Simulation summary

the study of doping limits (r²SCAN+rVV10, against HSE06's band edges) gives NaLiAl<sub>3</sub>SbTe<sub>4</sub> in Imm2 an upper limit of the Fermi level under n-type doping, measured down from the CBM of 0.38 eV, a p-type doping limit relative to the valence band maximum of 0.37 eV and a lower of the n-type and p-type doping limits of 0.37 eV.

the study of doping limits (r²SCAN, against HSE06's band edges) predicts that scandium aluminum carbide (ScAl<sub>3</sub>C<sub>3</sub>) in P6<sub>3</sub>/mmc has an upper limit of the Fermi level under n-type doping, measured down from the CBM of -0.94 eV and a p-type doping limit relative to the valence band maximum of -0.24 eV.

the study of doping limits (r²SCAN+rVV10, against HSE06's band edges) predicts that NaCs2SbCl6 double perovskite has an upper limit of the Fermi level under n-type doping, measured down from the CBM of 2.08 eV.

the study of doping limits (r²SCAN, against HSE06's band edges) predicts that Cs<sub>4</sub>Ga<sub>4</sub>TeSe<sub>7</sub> in P1 has an upper limit of the Fermi level under n-type doping, measured down from the CBM of 0.48 eV.